Calculated properties

## a free-standing (101) film of 6 cation layers cut from polar orthorhombic (Pmn21) HfO2, indexed on a 3.4 × 5.1 × 3.8 Å cell, with 2 H2O taken up on each face per 26 Å² cell, faces named by its polarization as cut
HSE06 on r2SCAN+rVV10 geometries results
remark: not checked against measurements; the film left that phase as it relaxed, and what it became depends on the search
slab energy in excess of the bulk crystal and free H₂O at 0 K, divided by the total area of both surfaces: -0.201 J m⁻²
energy above the monoclinic bulk (space group P21/c), with H₂O referenced to the free molecule at 0 K: 80.9 meV per cation

## AlN, Se_N, charge 0, spin 1/2, about Cs symmetry, nucleus: Al with 4 N at 1.90 to 1.92 Å and 1 Al at 2.64 Å, 2.64 Å from the atom with the most spin, mean of 2 alike
PBEsol on HSE06 geometries results
remark: the isotropic part lacks core polarization
isotropic ²⁷Al HFCC: 19.4 MHz
²⁷Al dipolar hyperfine coupling b (A∥ = a_iso + 2b): 7.38 MHz

## Co(0001) (clean surface), ordered monolayer of the thiol C11H22S (R-SH → RS* + ½ H2, R = undec-10-enyl), 5.44 molecules/nm², 2 per cell
optB88-vdW on rev-vdW-DF2 geometries results
remark: not checked against measurements; uncertain by about 0.2 μB
spin moment change Δms of the FM slab on coating: -0.5 μB per molecule

## CH₃OH* dissociation to CH₃O* + H* on Cl/Mo(321) with 7.2 Cl atoms/nm², supercell area of 1.11 nm²
harmonic transition-state theory on RPBE//rev-vdW-DF2 results
remark: any barrier to entering the layer is left out
decadic logarithm of the reactive sticking coefficient at 300 °C in the absence of blocking by the layer: -5.9

## low-cristobalite SiO₂(101) carrying 4.9 single (Q³) SiOH groups per 100 Å², reaction O-NbF4* + H2O → O-NbF3(OH)* + HF (co-reactant's ligand exchange; following O-H* + NbF5 → O-NbF4* + HF; the grafted Nb is bonded to one O and one OH of the surface), cell area 1.63 nm²
transition-state theory on r2SCAN+rVV10 results
remark: this method missed its lab check on barriers; the products lie above the transition state
log10(k/s⁻¹) from the adsorbed state at 400 °C: 5.9

## antipolar orthorhombic (Pbca) ZrO2 with Ca on 6.25% of the cation sites and compensating vacancies on 3.12% of the O sites, clamped to the polar phase's (001) plane at -2% biaxial strain, in its own lowest orientation, one quasi-random Zr30Ca2O62 cell
r²SCAN results
remark: not checked against measurements; the monoclinic phase is strongly distorted
energy difference with respect to the film in the monoclinic phase: -27.7 meV per formula unit

## amorphous gallium zinc oxide with an atomic Ga:Zn ratio of 5:1, Zn atom (with a share of the trapped electrons; neighbours O at 2.00, 2.04 and 2.13 Å; nearest metal Ga at 2.60 Å; 1.6 Å from the defect) at an O vacancy (charge 0; the missing O was bonded to 1 Ga and 2 Zn; nearest metals Ga at 1.5 Å, Zn at 1.6 Å, Zn at 2.5 Å, Ga at 3.2 Å and Ga at 3.5 Å)
r²SCAN results
remark: a learned potential made the glass
s-electron gain inside the atomic sphere vs. the same atom with no defect: 0.06

## amorphous indium zinc oxide with an atomic In:Zn ratio of 1:3, O atom (bonded to 1 In and 3 Zn; 3.69 Å from the defect) at an O vacancy holding one H (charge +1; as H on metal; the missing O was bonded to 4 Zn; nearest metals Zn at 1.9 Å, Zn at 2.0 Å, Zn at 2.0 Å, Zn at 3.0 Å and Zn at 3.5 Å)
HSE06 on r2SCAN geometries results
remark: such values missed their lab check; a learned potential made the glass
oxygen-17 quadrupolar coupling C_Q: 3.21 MHz

## Sc/P co-substituted Pca2₁ Hf₀.₅Zr₀.₅O₂ (Sc on 9.38% of cation sites, P on 9.38% of cation sites), fully relaxed, one Hf₁₃Zr₁₃Sc₃P₃O₆₄ special quasirandom structure (SQS), single-domain, x_1 along the long axis and x_3 along P, with P referenced to fluorite
r2SCAN+rVV10 results
clamped-ion piezoelectric stress constant e33: 0.48 C m⁻²
internal-strain part of the piezoelectric stress constant e33: -0.81 C m⁻²
clamped-ion elastic modulus C33: 427 GPa

## gaseous TiCpCl, name: chloro(cyclopentadienyl)titanium
G0W0@ωB97X-D3(BJ)//ωB97X-D3(BJ) results
remark: not checked against measurements
binding energy of occupied level 13, counted from the highest, with levels of like energy grouped: 23.3 eV
binding energy of occupied level 14, counted from the highest, with levels of like energy grouped: 27.5 eV

## α-Al₂O₃ (space group R3̄c, no. 167), Nᵢ, net spin moment: 1 μB for charge +2, 2 μB for charge +1
HISS results
remark: the same atoms are lower as another defect; this method missed its lab check
transition level ε(+2/+1) measured from the VBM: 2.74 eV
transition level ε(+2/+1) measured down from the CBM: 6.71 eV

## MgO, Ti_Mg, net spin moment: 0 μB for charge +2, 1 μB for charge +1
DD-r2SCAN results
remark: such values missed their lab check
relaxation energy in charge state +2, from the equilibrium geometry of charge state +1: 1.38 eV
mean number of phonons emitted (Huang–Rhys factor) on relaxing in charge state +2 from the charge +1 geometry: 17
accepting-mode phonon energy ħΩ for charge state +2, along the +2/+1 configuration coordinate: 79 meV
relaxation energy in charge state +1, from the equilibrium geometry of charge state +2: 1.42 eV
mean number of phonons emitted (Huang–Rhys factor) on relaxing in charge state +1 from the charge +2 geometry: 18
accepting-mode phonon energy ħΩ for charge state +1, along the +2/+1 configuration coordinate: 76 meV

## H interstitial in amorphous In-Al-O (In:Al = 2:1), mean across sites
r²SCAN results
remark: a learned potential made the glass; probably too shallow; leaves out levels buried in the valence band, so may be too shallow
occupied Kohn–Sham level of H with respect to the conduction-band bottom at charge -1: -1.29 eV

## Zr(0001)/w-Al₀.₇₅Y₀.₂₅N(0001)/Zr(0001) junction in short circuit, single-domain film of 8 cation layers, zigzag-chain ordering of the minority cation, hcp Zr coherently strained to the film
PBEsol with a finer k-mesh on r2SCAN+rVV10 geometries results
remark: the same calculation in HSE06 missed its lab check; an interface reacted; a band edge is near the Fermi level in r2SCAN+rVV10, so carriers may spill into the film
φBn at the interface where P points from the electrode into the film: -0.01 eV
φBn at the interface where P points from the film into the electrode: 1.11 eV
hole SBH at the interface on the tail side of the polarization vector: 2.73 eV
hole Schottky barrier height with polarization pointing toward the interface: 1.61 eV

## H-terminated Si₀.₅Ge₀.₅(100)-(2×1), one H per dimer atom, with F replacing H at 6.5 nm⁻², recoil ejection of F from the surface, kick along the outward normal to the F atom, which has 1 F-Si bond to the surface and is outermost, 1.22 nm² cell at 0 K, one trajectory after a recoil of 4.745 eV, the departing fragment being the kicked atoms with any ligands that hung on them, less any that have broken away
r2SCAN molecular dynamics results
remark: may be off, as the trajectory didn't conserve energy well
sphere-integrated spin magnetization of the escaping fragment at 8.13 fs: 0.00 μ_B
sphere-integrated spin magnetization of the escaping fragment at 18.5 fs: 0.00 μ_B
sphere-integrated spin magnetization of the escaping fragment at 51.68 fs: 0.04 μ_B
sphere-integrated spin magnetization of the escaping fragment at 102.69 fs: 0.05 μ_B

## β-Ga₂O₃ (010) surface without adsorbates, F atom (in F3Si; bonded to Si; one of 2 alike) of reacted SiF4 (split into F3Si (on Ga and O) and F (on Ga)), surface concentration Γ = 0.73 nm⁻²
HSE06 ΔSCF on r2SCAN+rVV10 geometries results
remark: not checked against measurements; the surface is metastable, as it has a lower form; other products may be lower
F 1s binding energy minus that of F bonded to Si in gaseous SiF₄: -1.20 eV

## Ge, C_Ge–S_Ge complex, at the measured lattice, charge +1, spin 1/2, about C3v symmetry, nucleus: Ge with 4 Ge at 2.45 Å, 5.76 Å from the atom with the most spin, mean of 3 alike
HSE results
Voronoi spin population of the atom: 0.015 electrons
integrated s spin density inside the atomic PAW sphere: 0.001 electrons
spin-up minus spin-down p occupation in the atom's PAW sphere: 0.008 electrons

## amorphous In-Ga-Zn oxide (In:Ga:Zn = 5:1:6), O atom (bonded to 1 In and 2 Zn; to 2 In and 2 Zn without the defect; 1.74 Å from the defect) at an O vacancy holding two H (charge +2; as one H on metal and a hydroxyl; the missing O was bonded to 2 In and 1 Ga; nearest metals Ga at 1.8 Å, In at 2.3 Å, In at 2.4 Å, Zn at 3.4 Å and Zn at 3.7 Å)
r²SCAN results
remark: not checked against measurements; a learned potential made the glass; without the cell's charged background, about 0.2 eV higher per unit of positive charge; with the core hole its sign may differ
initial-state ΔBE(O 1s) vs. the O mean in the defect-free film: -0.07 eV
O 1s binding energy shift without final-state effects, relative to the same atom in the absence of the defect: -0.09 eV

## fluorinated In₂O₃(111) surface of the bixbyite phase at a F coverage of 10.1 nm⁻², etch step HBr(g) → Br (on 1 In) + H (on 1 O) (HBr splitting its H-Br bond, starting over In and O), 1.78 nm² supercell
r2SCAN+rVV10 results
remark: the surface has many forms, and lower ones may exist
ZPVE correction to ΔE_rxn (product relative to separated reactants): 0.15 eV

## amorphous SiC:H with a hydrogen content of 42 at.% (simulation cell Si₄₀C₄₄H₆₀), reaction Si-C + H2S → Si-SH + H-C of one molecule with one Si-C bond, one site picked for a low TS, d(Si–C) = 1.9 Å, CN(attacked Si) = 4 C, CN(leaving C) = 4 Si, ∠Si–C–Si = 84°, 104°, 136° to the bond
r2SCAN+rVV10 results
remark: this method missed its lab check on reaction energies; the glass is a bond-switching model
Gibbs free energy of reaction at 25 °C with each gas at 1 bar: 1.29 eV
Gibbs free energy of reaction at 400 °C with each gas at 1 bar: 1.95 eV
Gibbs free energy of reaction at 900 °C with each gas at 1 bar: 2.79 eV

## the reaction Co(EtCp)2* → Co(cyclo[C(CHCH3)CHCHCHCH])(EtCp)* + H* on Si-terminated CoSi2(111) precovered with 8.1 H per nm², 1.49 nm² cell
harmonic transition-state theory on RPBE//rev-vdW-DF2 results
remark: the layer has a lower arrangement that the search missed; may be too fast, as any rise to the separated fragments isn't counted
log10 of the forward rate constant in s⁻¹ at 200 °C: 0.2
log10 of the forward rate constant in s⁻¹ at 300 °C: 2.4
log10 of the forward rate constant in s⁻¹ at 400 °C: 4.0

## SiGe (F-43m) with Be on 3.12% of the Si sites (7.3×10²⁰ cm⁻³), ordered alloy, periodic array of neutral dopants, at the undoped r2SCAN lattice, no spin-orbit coupling
LAK on r2SCAN geometries results
remark: the same calculation in HSE06 missed its lab check
theoretical doping-induced band gap change between the host-like band edges: -0.097 eV

## polar orthorhombic (Pca21) ZrO2 with Ba on 3.12% of the cation sites and W on 3.12% of the cation sites, stress-free, one quasi-random Zr30BaWO64 cell
r2SCAN+rVV10 results
mean BEC of Ba: 2.93 e
mean BEC of Zr: 5.39 e
mean BEC of W: 6.77 e
mean BEC of O: -2.68 e

## amorphous InGaZnO4 of low density (5.53 g/cm³), Ga atom (bonded to 4 O; 3.01 Å from the defect) at an O vacancy with one H 2.5 Å away (charge -1; as H on metal; the missing O was bonded to 4 In; the metals nearest to the vacant site are In at 1.9 Å, In at 2.0 Å, In at 2.5 Å, In at 2.7 Å and Ga at 3.6 Å)
LAK on r2SCAN geometries results
remark: such values missed their lab check; a learned potential made the glass; metals trap two of the electrons, and in HSE06 such forms are almost never as stable as charge +1; includes a lasting rearrangement of the glass
C_Q (e²qQ/h) of ⁷¹Ga: 11.6 MHz

## thermal ALD of NiSi on Ni/Si-terminated NiSi(010) (axes b < a < c) from Ni(CH2CHCH2)Cp, then Si2Cl6, then H2, doses: 10 Pa for 2 s then 100 Pa for 10 s then 100 Pa for 10 s, with 5 s purges
a mean-field microkinetic model on RPBE//rev-vdW-DF2 (worse than guessing on published processes) results
remark: this model missed its lab check; growth from the precursor alone may be false; the precursor already loosens a ligand as it lands; the model has no sink for the precursor's carbon, so any that stays limits growth; saturation is unsure, as dense layers rebuild the surface; self-limited growth, off the film's composition
net per-cycle Ni growth at 300 °C: 3.4 atoms/nm²
net per-cycle Si growth at 300 °C: 0.00 atoms/nm²

## interstitial H near the interface of orthorhombic HfO2(100) on amorphous SiO2, 1.0 Å into the amorphous SiO2 from interface 2, bonded to 1 O at charge +1, bonded to 1 Hf + 1 Si at charge -1
r²SCAN results
remark: one site in one model; a metastable level in HSE06; the H stays a proton, with its electrons on the stack's own atoms; the same calculation in HSE06 missed its lab check
position of the +1/0 level above the valence-band top of orthorhombic HfO₂: 4.69 eV
position of the 0/-1 level above the valence-band top of orthorhombic HfO₂: 2.70 eV

## substitutional Rh at a site 1.9 Å below the Pd(100) surface
rev-vdW-DF2 results
Δz of Rh from the topmost clean-surface atoms (positive outward): -1.94 Å
Rh displacement from the ideal lattice site: 0.01 Å
shortest Rh–Pd distance: 2.72 Å
Bader charge of the rhodium atom: 0.14 e
maximal displacement magnitude among host atoms: 0.03 Å

## substitutional Pd on the Ni site in amorphous Ni₅₀Ta₅₀, mean value over the sites sampled
RPBE on r2SCAN geometries results
remark: not checked against measurements; a learned potential made the glass; only 2 sites gave a value
E_sub with μ_Pd and μ_Ni set to the bulk elements: 0.19 eV

## freestanding (001)-oriented Hf₀.₅Zr₀.₅O₂ thin film 6 cation layers thick, cut from the ferroelectric orthorhombic Pca2_1 phase, c as polar axis, alternating Hf and Zr planes, 1×2 cell, positive face terminated by 2 OH⁻ and negative face by 2 H⁺, 2 Dy for Hf with 1 O vacancy per cell of 53 Å², dopants in the outermost cation layer on the positive side
r2SCAN+rVV10 results
remark: not checked against measurements; includes a lasting rearrangement of the host
average effective coordination number of Dy: 5.6
mean distance from Dy to its bonded neighbours: 2.279 Å
average Bader charge on the dysprosium atoms: 2.13 e
smallest dysprosium–dysprosium spacing: 3.50 Å
min. V_O–Dy spacing: 1.95 Å
change in bond vectors far from the dopant atoms (mean): 0.01 Å

## Ru(0001)-(2×2) with 0.25 ML of O in hcp sites, C atom (in a molecule with no bond to the surface; bonded to 3 H and C) of intact adsorbed SiMe3(OEt), surface concentration Γ = 0.99 nm⁻²
r2SCAN ΔSCF on r2SCAN+rVV10 geometries results
remark: its lab check passed, but had no case like this
C 1s core-level binding energy relative to EF (calibrated against one experimental peak): 284.40 eV

## amorphous indium zinc oxide with an atomic In:Zn ratio of 1:2, In atom (bonded to 6 O; 3.54 Å from the defect) at an O vacancy with two H 4.3 Å away (charge 0; as two H on metals; the missing O was bonded to 4 In; the metals nearest to the vacant site are In at 2.2 Å, In at 2.7 Å, In at 2.7 Å, In at 2.9 Å and Zn at 3.0 Å)
HSE06 on r2SCAN geometries results
remark: such values missed their lab check, which had only other elements; a learned potential made the glass; includes a lasting rearrangement of the glass
¹¹⁵In quadrupolar coupling constant C_Q: -131 MHz

## Sc at the coincidence interface of Mo(110) with N-terminated TiN(111), most stable site, one solute atom per 0.98 nm², matched at 14:13 surface cells, rotated by 0.8°, TiN strained by 0.2% and -2.7%
r²SCAN results
remark: an idealized interface, with no sites tried inside the TiN
solute-to-nearest-N distance for the Sc solute: 2.12 Å
solute-to-nearest-Mo distance for the Sc solute: 2.73 Å
Sc solute charge from Bader analysis: 1.58 e
Voronoi cell volume of the Sc solute: 14.0 Å^3